We ran LAK with a full core hole on r2SCAN geometries on an O atom (neighbours Ga at 1.83 Å (which has 4 O), Ga at 1.92 Å (4 O), In at 2.06 Å (5 O); 1.38 Å from the defect) at an O vacancy (charge +2; the missing O was bonded to 1 In, 2 Ga and 1 Zn; nearest metals Ga at 2.1 Å, Ga at 2.2 Å, In at 2.5 Å, Zn at 2.8 Å and Ga at 3.7 Å) in low-density a-InGaZnO₄ model with ρ = 5.53 g·cm⁻³ (1 eV broadening, energy scale calibrated to ZnO's measured peak) (remark: such values missed their lab check; a learned potential made the glass) and found that its 5th peak energy in O K-XANES (of 5 peaks) is 546.8 eV.